1. rhombohedral SrCdSn2O6 (R3): r²SCAN conduction-band effective mass 0.27 mₑ
2. tetragonal CuAlSn2P4 (I-4): r²SCAN conduction-band effective mass 0.27 mₑ